Simulation summary

crystal & symmetry & functional & result \\
\hline
Sc2CoNi3Si4 & P-4m2 & r²SCAN & density of states at the Fermi level 0.43 per eV per atom \\
Cr$_3$FeRh$_4$ & I4/mmm & r²SCAN & ρλ along the worst axis 16.4 ×10⁻¹⁶ Ω m² \\